{"compound": "tetragonal LiCu₂P₂", "space_group": "I4/mmm", "method": "DFT (r2SCAN)", "calculated band gap [eV]": 0.00}
{"compound": "AgHF2", "space_group": "R-3m", "method": "DFT (PBE)", "calculated band gap [eV]": 1.69}
{"compound": "wurtzite boron monophosphide", "experimental value": "BP (F-43m): band gap = 2.1 eV", "method": "HSE06@PBE", "calculated band gap [eV]": 1.67}
{"compound": "zinc-blende cadmium(II) telluride", "space_group": "F4̄3m", "system": "at 1 GPa", "experimental value": "CdTe (F-43m) at ambient pressure: band gap = 1.5 eV (bulk)", "method": "PBE0", "calculated band gap [eV]": 2.17}